First-principles data

HSE06 ΔSCF on r2SCAN+rVV10 geometries run on amorphous HfO2 with 6.7 OH per nm², surface Hf atom (bonded to 6 O, and to Cl of the adsorbate; 1.3 Å below the adsorbate-free surface's top heavy atom) beside reacted SiMe2Cl2 (split into C2H6ClSi (on O) and Cl (on Hf)), coverage 0.84 per nm² (remark: its lab check passed, but had no case like this; one small patch, and a learned potential made the glass; other products may be lower; less sure for a transition metal in a compound) finished: binding energy offset of the hafnium 4f7/2 photoemission peak from the substrate's own peak = 0.95 eV